Simulation summary

Crystal & Symmetry & Theory & Result \\
\hline
YRu2B2 & Fddd & DFT-r2SCAN & unscreened plasma energy of free electrons 2.88 eV; least unscreened plasma energy over polarisations 1.70 eV; lowest plasmon 15.68 eV; sunlight absorbed by an opaque piece 48 %; daylight through a 10 nm film 23 %; width of hyperbolic range 0.00 eV \\
K2LaCeO4 & No. 10 & DFT-HSE06 & sizes of the largest moments within atomic spheres (Ce) 0.93 μB \\